Simulation summary

Pnma ThS2(100) on P4mm BaTiO3(100), fit 2
functional: r2SCAN+rVV10 with HSE06 band edges
valence band step from BaTiO3 to ThS2: 2.18 eV
conduction band step from BaTiO3 to ThS2: 0.539 eV

Hf3Al3C5(0001) (P6_3/mmc)/MnF2(101) (P4_2/mnm) stack
functional: r2SCAN+rVV10
remark: this method failed a lab check: work of separation
work of separation W_sep: 2.08 J/m^2

β-AlIn0.5Ga0.5O3/β-In0.25Ga1.75O3 on β-Ga2O3(001)
functional: a dielectric-dependent hybrid with spin–orbit coupling
conduction band step from β-AlIn0.5Ga0.5O3 to β-In0.25Ga1.75O3: -0.285 eV
calculated E_g(β-AlIn0.5Ga0.5O3): 5.14 eV
calculated E_g(β-In0.25Ga1.75O3): 4.86 eV

P63mc CdS(10-10) on P-421m BaS3(100)
functional: r2SCAN+rVV10 with HSE06 band edges
valence band step from BaS3 to CdS: -0.480 eV
conduction band step from BaS3 to CdS: -0.740 eV

PrScO3(100) (Pnma) contacted by Al(110) (Fm-3m)
functional: r2SCAN+rVV10 with HSE06 band edges
remark: this method failed a lab check: a barrier's change between two metals on one substrate; 4f levels left out
n-SBH: 2.11 eV
p-SBH: 3.96 eV

Os(0001)/LiTaO3(10−10) interface
functional: r2SCAN+rVV10
remark: this method failed a lab check: a work of adhesion's change between two substrates
work of separation W_sep: 1.38 J/m^2
W_ad (capped at 2γ_metal): 1.38 J/m^2
Young's contact angle: 128 °

AlAsP (P content 56.25%)/AlGaP (Al content 56.25%) heterojunction (substrate: GaP(001))
functional: HSE06 with spin–orbit coupling
conduction band step from AlAs0.4375P0.5625 to Al0.5625Ga0.4375P: 0.235 eV
valence band step from Al0.5625Ga0.4375P to AlAs0.4375P0.5625: 0.104 eV
calculated E_g(AlAs0.4375P0.5625): 1.87 eV
calculated E_g(Al0.5625Ga0.4375P): 2.21 eV

BaTiO3(11-20) (R3m)/Ag2ZnSnS4(001) (I-42m) stack
functional: r2SCAN+rVV10
work of separation W_sep: 0.497 J/m^2
minimum distance across the interface d_min: 2.23 Å
dipole-induced potential shift at the interface: -0.524 eV

PdTe2 bilayer
functional: r2SCAN+rVV10
remark: this method failed a lab check: work of separation
ideal work of separation: 0.571 J/m^2

vertical BN/WSTe heterostructure of monolayers
functional: r2SCAN+rVV10 with HSE06 band edges
conduction band step from WSTe to BN: 1.85 eV

I4/mmm Ba2SnO4(001) on P4/nmm Bi2OS2(001), fit 2
functional: r2SCAN+rVV10 with HSE06 band edges
valence band step from Bi2OS2 to Ba2SnO4: 0.289 eV
conduction band step from Bi2OS2 to Ba2SnO4: 3.77 eV

In(001) (I4/mmm)/LuIr2(100) (Fd-3m) stack
functional: r2SCAN+rVV10
work of separation W_sep: 2.75 J/m^2
minimum distance across the interface d_min: 2.66 Å
contact potential across the interface: -0.813 eV